Simulation summary

r2SCAN + spin-orbit coupling predicts that Ba2ZrTe4 (P21/m) has a valence-band spin splitting of 0.00 meV, a linear spin-splitting coefficient for holes of 0.00 eV Å, a conduction-band spin splitting of 0.00 meV and a spin-splitting coefficient α for conduction electrons of 0.00 eV Å.
r2SCAN + spin-orbit coupling predicts that SrAcAlS4 (P21/m) has a valence-band spin splitting of 0.00 meV, a linear spin-splitting coefficient for holes of 0.00 eV Å, a conduction-band spin splitting of 0.00 meV and a spin-splitting coefficient α for conduction electrons of 0.00 eV Å.
r²SCAN gives Ti6FeCo (I4/mmm) a magnetic moment at the Fe site of 1.38 μB and a magnetic moment at the Co site of 1.33 μB.
r2SCAN+rVV10 gives NaLiIn2Cl4 (P1) a heat of formation of -1.51 eV atom⁻¹.